| formula | functional | remark | result |
|---|---|---|---|
| amorphous GeSiS (atomic ratio Ge:Si:S = 14:36:50) | r2SCAN+rVV10 | a learned potential made the glass; this method failed its lab check; its conductivities tend to be low | Allen-Feldman thermal conductivity (600 K) 0.287 W/(m K) |
| amorphous Zn–Sn–Al–In–O (16.6 at.% Zn, 9.5 at.% Sn, 8.7 at.% Al, 6.6 at.% In and 58.6 at.% O) | r2SCAN+rVV10 | a learned potential made the glass; this method failed its lab check; its conductivities tend to be low | Allen-Feldman thermal conductivity (100 K) 0.431 W/(m K); Allen-Feldman thermal conductivity (150 K) 0.577 W/(m K); Allen-Feldman thermal conductivity (200 K) 0.679 W/(m K); Allen-Feldman thermal conductivity (250 K) 0.751 W/(m K); Allen-Feldman thermal conductivity (400 K) 0.864 W/(m K); Allen-Feldman thermal conductivity (500 K) 0.898 W/(m K) |
| amorphous Si–Al–O–N (37 at.% Si, 1.9 at.% Al, 29.3 at.% O and 31.7 at.% N) | r2SCAN+rVV10 | a learned potential made the glass; this method failed its lab check; its conductivities tend to be low | Allen-Feldman thermal conductivity (600 K) 1.45 W/(m K) |
| amorphous SiN0.786 (2.637 g/cc) | r2SCAN+rVV10 | a learned potential made the glass; this method failed its lab check; its conductivities tend to be low | Allen-Feldman thermal conductivity (600 K) 1.24 W/(m K) |
| amorphous Si–K–Ti–O (28.9 at.% Si, 4.6 at.% K, 2.1 at.% Ti and 64.3 at.% O) | r2SCAN+rVV10 | a learned potential made the glass; the cells have voids; this method failed its lab check; its conductivities tend to be low | Allen-Feldman thermal conductivity (600 K) 0.988 W/(m K) |
| amorphous Bi–Ti–O (18.2 at.% Bi, 18.2 at.% Ti and 63.6 at.% O) | r2SCAN+rVV10 | a learned potential made the glass; this method failed its lab check; its conductivities tend to be low | Allen-Feldman thermal conductivity (100 K) 0.342 W/(m K); Allen-Feldman thermal conductivity (150 K) 0.483 W/(m K); Allen-Feldman thermal conductivity (200 K) 0.587 W/(m K); Allen-Feldman thermal conductivity (250 K) 0.662 W/(m K); Allen-Feldman thermal conductivity (400 K) 0.783 W/(m K); Allen-Feldman thermal conductivity (500 K) 0.820 W/(m K) |
| amorphous Si–Li–Na–O (25.8 at.% Si, 10.2 at.% Li, 4.9 at.% Na and 59.1 at.% O) | r2SCAN+rVV10 | a learned potential made the glass; this method failed its lab check; its conductivities tend to be low | Allen-Feldman thermal conductivity (600 K) 1.11 W/(m K) |
| amorphous In–Hf–O (28.1 at.% In, 9.9 at.% Hf and 62 at.% O) | r2SCAN+rVV10 | a learned potential made the glass; this method failed its lab check; its conductivities tend to be low | Allen-Feldman thermal conductivity (100 K) 0.437 W/(m K); Allen-Feldman thermal conductivity (150 K) 0.582 W/(m K); Allen-Feldman thermal conductivity (200 K) 0.685 W/(m K); Allen-Feldman thermal conductivity (250 K) 0.757 W/(m K); Allen-Feldman thermal conductivity (400 K) 0.866 W/(m K); Allen-Feldman thermal conductivity (500 K) 0.899 W/(m K) |
| amorphous Al2HfO5 | r2SCAN+rVV10 | a learned potential made the glass; this method failed its lab check; its conductivities tend to be low | Allen-Feldman thermal conductivity (100 K) 0.392 W/(m K); Allen-Feldman thermal conductivity (150 K) 0.602 W/(m K); Allen-Feldman thermal conductivity (200 K) 0.771 W/(m K); Allen-Feldman thermal conductivity (250 K) 0.900 W/(m K); Allen-Feldman thermal conductivity (400 K) 1.12 W/(m K); Allen-Feldman thermal conductivity (500 K) 1.19 W/(m K) |
| amorphous AsSeS (atomic ratio As:Se:S = 33:43:24) | r2SCAN+rVV10 | a learned potential made the glass; this method failed its lab check; its conductivities tend to be low | Allen-Feldman thermal conductivity (100 K) 0.134 W/(m K); Allen-Feldman thermal conductivity (150 K) 0.142 W/(m K); Allen-Feldman thermal conductivity (200 K) 0.145 W/(m K); Allen-Feldman thermal conductivity (250 K) 0.147 W/(m K); Allen-Feldman thermal conductivity (400 K) 0.149 W/(m K); Allen-Feldman thermal conductivity (500 K) 0.149 W/(m K) |
| amorphous Hf–Mg–La–O (29.6 at.% Hf, 3.5 at.% Mg, 1.7 at.% La and 65.2 at.% O) | r2SCAN+rVV10 | a learned potential made the glass; this method failed its lab check; its conductivities tend to be low | Allen-Feldman thermal conductivity (100 K) 0.410 W/(m K); Allen-Feldman thermal conductivity (150 K) 0.569 W/(m K); Allen-Feldman thermal conductivity (200 K) 0.691 W/(m K); Allen-Feldman thermal conductivity (250 K) 0.780 W/(m K); Allen-Feldman thermal conductivity (400 K) 0.923 W/(m K); Allen-Feldman thermal conductivity (500 K) 0.966 W/(m K) |
| amorphous Si73Al27 oxynitride with 73% N | r2SCAN+rVV10 | a learned potential made the glass; this method failed its lab check; its conductivities tend to be low | Allen-Feldman thermal conductivity (100 K) 0.504 W/(m K); Allen-Feldman thermal conductivity (150 K) 0.822 W/(m K); Allen-Feldman thermal conductivity (200 K) 1.07 W/(m K); Allen-Feldman thermal conductivity (250 K) 1.25 W/(m K); Allen-Feldman thermal conductivity (400 K) 1.57 W/(m K); Allen-Feldman thermal conductivity (500 K) 1.68 W/(m K) |
| amorphous Zn–Ga–In–O (16.5 at.% Zn, 16 at.% Ga, 10.8 at.% In and 56.7 at.% O) | r2SCAN+rVV10 | a learned potential made the glass; this method failed its lab check; its conductivities tend to be low | Allen-Feldman thermal conductivity (100 K) 0.455 W/(m K); Allen-Feldman thermal conductivity (150 K) 0.586 W/(m K); Allen-Feldman thermal conductivity (200 K) 0.672 W/(m K); Allen-Feldman thermal conductivity (250 K) 0.731 W/(m K); Allen-Feldman thermal conductivity (400 K) 0.820 W/(m K); Allen-Feldman thermal conductivity (500 K) 0.847 W/(m K) |
| amorphous Al–Hf–Si–O (33.5 at.% Al, 2.7 at.% Hf, 2.7 at.% Si and 61.1 at.% O) | r2SCAN+rVV10 | a learned potential made the glass; this method failed its lab check; its conductivities tend to be low | Allen-Feldman thermal conductivity (600 K) 1.68 W/(m K) |
| amorphous C:H (58 at.% C and 42 at.% H, 1.526 g/cc) | r2SCAN+rVV10 | a learned potential made the glass; this method failed its lab check; its conductivities tend to be low | Allen-Feldman thermal conductivity (600 K) 1.07 W/(m K) |
| amorphous C31N28Si24H17 at 2.571 g/cm³ | r2SCAN+rVV10 | a learned potential made the glass; this method failed its lab check; its conductivities tend to be low | Allen-Feldman thermal conductivity (600 K) 1.45 W/(m K) |
| amorphous In–Ga–O (38 at.% In, 2 at.% Ga and 60 at.% O) | r2SCAN+rVV10 | a learned potential made the glass; this method failed its lab check; its conductivities tend to be low | Allen-Feldman thermal conductivity (600 K) 0.863 W/(m K) |
| amorphous As31Ge24Se37Te8 | r2SCAN+rVV10 | a learned potential made the glass; this method failed its lab check; its conductivities tend to be low | Allen-Feldman thermal conductivity (600 K) 0.151 W/(m K) |
| amorphous La–Si–O (22.6 at.% La, 14.5 at.% Si and 62.9 at.% O) | r2SCAN+rVV10 | a learned potential made the glass; this method failed its lab check; its conductivities tend to be low | Allen-Feldman thermal conductivity (600 K) 0.723 W/(m K) |
| amorphous Si–Zr–O–N (33 at.% Si, 2.5 at.% Zr, 51.6 at.% O and 12.9 at.% N) | r2SCAN+rVV10 | a learned potential made the glass; the cells have voids; this method failed its lab check; its conductivities tend to be low | Allen-Feldman thermal conductivity (600 K) 1.11 W/(m K) |
| amorphous Ge34Sb13S30Te23 | r2SCAN+rVV10 | a learned potential made the glass; this method failed its lab check; its conductivities tend to be low | Allen-Feldman thermal conductivity (600 K) 0.181 W/(m K) |
| amorphous Zn–Sn–Ga–O (34.4 at.% Zn, 8.1 at.% Sn, 2.7 at.% Ga and 54.8 at.% O) | r2SCAN+rVV10 | a learned potential made the glass; this method failed its lab check; its conductivities tend to be low | Allen-Feldman thermal conductivity (100 K) 0.465 W/(m K); Allen-Feldman thermal conductivity (150 K) 0.595 W/(m K); Allen-Feldman thermal conductivity (200 K) 0.682 W/(m K); Allen-Feldman thermal conductivity (250 K) 0.742 W/(m K); Allen-Feldman thermal conductivity (400 K) 0.831 W/(m K); Allen-Feldman thermal conductivity (500 K) 0.858 W/(m K) |
| amorphous Si89Zr11 oxynitride with 40% N | r2SCAN+rVV10 | a learned potential made the glass; this method failed its lab check; its conductivities tend to be low | Allen-Feldman thermal conductivity (600 K) 1.22 W/(m K) |
| amorphous Hf64Sr36 oxide | r2SCAN+rVV10 | a learned potential made the glass; this method failed its lab check; its conductivities tend to be low | Allen-Feldman thermal conductivity (600 K) 0.792 W/(m K) |
| amorphous GeSbTeSe (atomic ratio Ge:Sb:Te:Se = 10:25:10:55) | r2SCAN+rVV10 | a learned potential made the glass; this method failed its lab check; its conductivities tend to be low | Allen-Feldman thermal conductivity (100 K) 0.134 W/(m K); Allen-Feldman thermal conductivity (150 K) 0.141 W/(m K); Allen-Feldman thermal conductivity (200 K) 0.145 W/(m K); Allen-Feldman thermal conductivity (250 K) 0.146 W/(m K); Allen-Feldman thermal conductivity (400 K) 0.148 W/(m K); Allen-Feldman thermal conductivity (500 K) 0.148 W/(m K) |
| amorphous Al–La–O (27.2 at.% Al, 12.8 at.% La and 60 at.% O) | r2SCAN+rVV10 | a learned potential made the glass; this method failed its lab check; its conductivities tend to be low | Allen-Feldman thermal conductivity (600 K) 1.06 W/(m K) |
| amorphous Hf–Si–Ta–O (16.5 at.% Hf, 14.9 at.% Si, 1.7 at.% Ta and 66.9 at.% O) | r2SCAN+rVV10 | a learned potential made the glass; this method failed its lab check; its conductivities tend to be low | Allen-Feldman thermal conductivity (600 K) 0.732 W/(m K) |
| amorphous GeAsSbSe (atomic ratio Ge:As:Sb:Se = 12:17:27:44) | r2SCAN+rVV10 | a learned potential made the glass; this method failed its lab check; its conductivities tend to be low | Allen-Feldman thermal conductivity (600 K) 0.151 W/(m K) |
| amorphous Al–K–Ca–Si–O (17.1 at.% Al, 11.2 at.% K, 9.4 at.% Ca, 7.2 at.% Si and 55.1 at.% O) | r2SCAN+rVV10 | a learned potential made the glass; this method failed its lab check; its conductivities tend to be low | Allen-Feldman thermal conductivity (100 K) 0.425 W/(m K); Allen-Feldman thermal conductivity (150 K) 0.566 W/(m K); Allen-Feldman thermal conductivity (200 K) 0.657 W/(m K); Allen-Feldman thermal conductivity (250 K) 0.718 W/(m K); Allen-Feldman thermal conductivity (400 K) 0.816 W/(m K); Allen-Feldman thermal conductivity (500 K) 0.847 W/(m K) |
| amorphous Hf74Sc26 oxide | r2SCAN+rVV10 | a learned potential made the glass; this method failed its lab check; its conductivities tend to be low | Allen-Feldman thermal conductivity (600 K) 1.01 W/(m K) |
| amorphous Sn–Si–Mg–O (23.1 at.% Sn, 7 at.% Si, 4.9 at.% Mg and 65 at.% O) | r2SCAN+rVV10 | a learned potential made the glass; this method failed its lab check; its conductivities tend to be low | Allen-Feldman thermal conductivity (100 K) 0.391 W/(m K); Allen-Feldman thermal conductivity (150 K) 0.525 W/(m K); Allen-Feldman thermal conductivity (200 K) 0.615 W/(m K); Allen-Feldman thermal conductivity (250 K) 0.678 W/(m K); Allen-Feldman thermal conductivity (400 K) 0.777 W/(m K); Allen-Feldman thermal conductivity (500 K) 0.808 W/(m K) |
| amorphous Si56Al30P14 oxide | r2SCAN+rVV10 | a learned potential made the glass; this method failed its lab check; its conductivities tend to be low | Allen-Feldman thermal conductivity (100 K) 0.450 W/(m K); Allen-Feldman thermal conductivity (150 K) 0.623 W/(m K); Allen-Feldman thermal conductivity (200 K) 0.744 W/(m K); Allen-Feldman thermal conductivity (250 K) 0.832 W/(m K); Allen-Feldman thermal conductivity (400 K) 0.990 W/(m K); Allen-Feldman thermal conductivity (500 K) 1.05 W/(m K) |